low-density a-InGaZnO4 (ρ = 5.24 g/cm³), Ga atom (bonded to 4 O; 3.92 Å from the defect) at an O vacancy (charge 0; the missing O was bonded to 1 In, 1 Ga and 1 Zn; nearest metals Zn at 1.6 Å, Ga at 1.8 Å, In at 2.5 Å, Zn at 2.6 Å and In at 3.1 Å); LAK on r2SCAN geometries (remark: such values missed their lab check; a learned potential made the glass); quadrupole coupling C_Q of ⁷¹Ga: -11.2 MHz